Calculated properties

At the PBEsol on HSE06 geometries level, a Lu_Hf-Sn_Hf pair in monoclinic HfO2 (#14) (charge 0, spin 1/2, about C1 symmetry, nucleus: O with 1 Sn at 2.01 Å, 1 Hf at 2.10 Å, 1 O at 2.24 Å and 1 Lu at 2.39 Å, 2.24 Å from the atom with the most spin) shows a ¹⁷O A_iso of -25.5 MHz, a ¹⁷O anisotropic HFCC A_aniso (A∥ = A_iso + 2A_aniso) of -51.9 MHz, an oxygen-17 quadrupole coupling constant (QCC) of 6.11 MHz and an atomic spin population (Voronoi partitioning) of 0.337 electrons. According to DD-PBE0 on HSE06 geometries, a C_O-Ti_Hf pair in ZrHfO4 (#7) (polar orthorhombic phase, Hf and Zr in alternate (001) planes, charge -1, spin 1/2, on the O site with 2 Hf and 1 Zr at a mean 2.11 Å, about C1 symmetry, nucleus: O with 1 Hf at 2.02 Å, 1 Ti at 2.09 Å and 1 Zr at 2.14 Å, 2.67 Å from the atom with the most spin) (remark: this charge is never the stable one) has a ¹⁷O A_iso of -10.4 MHz, a ¹⁷O anisotropic HFCC A_aniso (A∥ = A_iso + 2A_aniso) of -6.45 MHz, an oxygen-17 quadrupole coupling constant (QCC) of 1.70 MHz and an atomic spin population (Voronoi partitioning) of 0.039 electrons. According to DD-PBE0 on HSE06 geometries, Ag on Ge's site in rutile GeO2 (P42/mnm) (charge -1, spin 1, about D2h symmetry, nucleus: O with 2 Ge at 1.82 Å and 1 Ag at 2.04 Å, 2.04 Å from the atom with the most spin, mean of 2 alike) has a ¹⁷O A_iso of -57.9 MHz, a ¹⁷O anisotropic HFCC A_aniso (A∥ = A_iso + 2A_aniso) of -11.7 MHz, an oxygen-17 quadrupole coupling constant (QCC) of 8.21 MHz and an atomic spin population (Voronoi partitioning) of 0.133 electrons. According to PBEsol on HSE06 geometries, a Fe_Ga-Zn_Ga pair in β-Ga2O3 (#12) (charge +1, spin 3/2, on the Ga site with 4 O at a mean 1.84 Å and the Ga site with 6 O at a mean 2.00 Å, about C1 symmetry, nucleus: O with 1 Fe at 1.90 Å and 3 Ga at 1.92 to 2.17 Å, 1.9 Å from the atom with the most spin) (remark: the ground state is unsure) has a ¹⁷O A_iso of -1.80 MHz, a ¹⁷O anisotropic HFCC A_aniso (A∥ = A_iso + 2A_aniso) of 2.25 MHz, an oxygen-17 quadrupole coupling constant (QCC) of -4.17 MHz and an atomic spin population (Voronoi partitioning) of -0.011 electrons. At the HSE06 hybrid DFT level, Co_La in A-type La2O3 (charge +2, spin 3, about Cs symmetry, nucleus: O with 1 Co at 1.84 Å and 3 La at 2.40 Å, 1.84 Å from the atom with the most spin) (remark: a lower, rearranged state exists) shows a ¹⁷O A_iso of -11.3 MHz, a ¹⁷O anisotropic HFCC A_aniso (A∥ = A_iso + 2A_aniso) of -4.47 MHz, an oxygen-17 quadrupole coupling constant (QCC) of -3.72 MHz, an electric field gradient asymmetry parameter of 0.03, an atomic spin population (Voronoi partitioning) of 0.334 electrons and a Ns↑ − Ns↓ in the atom's PAW sphere of 0.010 electrons. At the DD-PBE0 on HSE06 geometries level, Mg on Al's site next to Zn on Al's site in alpha-Al2O3 (R-3c) (charge 0, spin 1, about C1 symmetry, nucleus: O with 3 Al at 1.87 to 2.00 Å and 1 Zn at 2.05 Å, 2.63 Å from the atom with the most spin) shows a ¹⁷O A_iso of -11.7 MHz, a ¹⁷O anisotropic HFCC A_aniso (A∥ = A_iso + 2A_aniso) of -13.4 MHz and an atomic spin population (Voronoi partitioning) of 0.154 electrons. According to r2SCAN on HSE06 geometries, Zr on Si's site next to interstitial Li in alpha-quartz SiO2 (P3221) (charge 0, spin 1/2, about C2 symmetry, nucleus: O with 2 Si at 1.62 Å, 3.51 Å from the atom with the most spin, mean of 2 alike) (remark: in a test radical the isotropic part was over 25% off the all-electron value) has a ¹⁷O A_iso of -3.09 MHz and a ¹⁷O anisotropic HFCC A_aniso (A∥ = A_iso + 2A_aniso) of -0.50 MHz. According to HSE06 hybrid DFT, a Ge_Zr-O_i pair in monoclinic ZrO2 (charge +1, spin 1/2, about C1 symmetry, nucleus: O with 4 Zr at 2.14 to 2.28 Å, 2.79 Å from the atom with the most spin) has a ¹⁷O A_iso of -4.37 MHz, a ¹⁷O anisotropic HFCC A_aniso (A∥ = A_iso + 2A_aniso) of -2.86 MHz, an oxygen-17 quadrupole coupling constant (QCC) of -0.75 MHz, an electric field gradient asymmetry parameter of 0.60, an atomic spin population (Voronoi partitioning) of 0.015 electrons and a Ns↑ − Ns↓ in the atom's PAW sphere of 0.001 electrons.